Computed values

PBEsol predicts that CaBi2 (Cmcm) has a theoretical Eg of 0.00 eV. In experiments on it, the band gap is 0 eV (a metal, no gap). r2SCAN predicts that FeMo (No. 221) (superlattice with 1/1 periodicity) has a density of states within about 0.4 eV of the Fermi energy of 0.646 states/eV per atom, a DOS spin polarization near EF of 26.08 % and a maximum spin magnetic moment on a single atom of 2.829 Bohr magnetons. rSCAN predicts that Al2As2BiIn2Sb (No. 25) (superlattice with 1/1 periodicity) (remark: doubtful: it includes the strain energy of another functional's geometry) has a formation enthalpy of -0.27 eV/atom. LDA gives AlVSe2S2 (Pm) (1 + 1 superlattice) a magnetization M of 0.00 μB per atom. PBEsol gives Mg2TeSe (P4/mmm) (1 + 1 superlattice) a volume of 23.5 A^3/atom. PBEsol predicts that CHf3N (No. 148) (remark: doubtful) has an average nearest-neighbour interatomic distance of 2.237 Å and a lattice parameter c of 15.59 Å. PET-OMat-S (machine-learned potential) predicts that MoWGe2Si2 (Cmmm) (1 + 1 superlattice) has a formation enthalpy of -0.19 eV/atom. PBE gives FeCoPd (P3m1) (remark: doubtful: it includes the strain energy of another functional's geometry) a formation enthalpy of 0.09 eV/atom. PBEsol gives AlGa3N2PSb (No. 6) (superlattice with 2/2 periodicity) a volume of 17.1 A^3/atom. PBE gives N2NbZr (No. 123) a volume of 11.4 A^3/atom. r2SCAN predicts that CoCu (No. 123) (superlattice with 1/1 periodicity) has a magnetization M of 0.94 μB per atom. PET-OMAD-S (machine-learned potential) gives Ba4BiSb (I4mm) (1 + 1 superlattice) a GH of 13.93 GPa, a Hill-averaged Young's modulus of 34.77 GPa, a highest zone-center phonon frequency of the computed cell of 98.93 1/cm, a Poisson's ratio (Voigt–Reuss–Hill average) of 0.248, a longitudinal acoustic velocity (polycrystalline average) of 2.684 km s⁻¹ and a polycrystalline transverse sound velocity of 1.554 km s⁻¹. PET-OMat-S+D3(BJ) (machine-learned potential) gives InMgSiN3 (Cc) a formation enthalpy of -0.90 eV/atom. PBE+D3(BJ) gives a 2D slab of ordered GaTe0.5Se0.5 (bilayer, 180° twist, Se on top of Ga) (remark: doubtful) an ionization energy of 4.82 eV. revPBE gives Ni2In-type GeMnNi (remark: doubtful: it includes the strain energy of another functional's geometry) a formation enthalpy of -0.21 eV/atom. revTPSS predicts that Mn2Ni2SeSTe2 (P3m1) (2 + 2 superlattice) (remark: doubtful) has a magnetization M of 0.77 μB per atom.